DFT results

- LiY2FeO6 (P2_1/c, monoclinic): r2SCAN+rVV10 bulk modulus 148 GPa
- Li2FeO3 (C2/m, monoclinic): r2SCAN+U density 3.84 g/cm³, energy above competing phases 8 meV/atom
- Sr2ZnO3 (Immm, orthorhombic): r2SCAN, harmonic lowest optical phonon at Γ (negative if imaginary) by r2SCAN -69 cm⁻¹, highest phonon at Γ without the LO shift by r2SCAN 532 cm⁻¹, lowest phonon among the waves that double the cell (negative if imaginary) by r2SCAN 14 cm⁻¹, most imaginary phonon (negative, or 0 if there is none) by r2SCAN -69 cm⁻¹, top of the phonon spectrum by r2SCAN 603 cm⁻¹
- Cd15Zn16AlPTe31 (Cm): HSEsol calculated band gap 1.77 eV